Calculations on BeZn2S2Te (space group Imm2) with PBEsol yield an electron effective mass of 0.19 m₀.
With MS2, we obtain for Si2N2O (space group Cmc21) (+2% uniaxial strain along [001], other dimensions held) an electron effective mass of 0.45 m₀.